SiO2(101) (α-cristobalite, 4.9 single silanols/nm²), band of the symmetric C-H stretch of CH3 bonded to N (2 modes per cell) at the reacting site after the step O-H* + SiMe2(NMe2)2 → O-SiMe2(NMe2)* + HNMe2, 1.6 nm² cell by DFT-PBEsol (remark: the product may have lower forms) => bond length averaged over the stretching bonds 1.108 Å